First-principles data

C40 CrSi$_2$, Cl-for-Cr substitution, 1/9 substitution | HSE | calculated largest energy gap near the Fermi level 0.218 eV | calculated highest occupied to lowest unoccupied eigenvalue gap 0.000 eV; vs measured: undoped CrSi2 (P6222): band gap = 0.3 eV (300 K)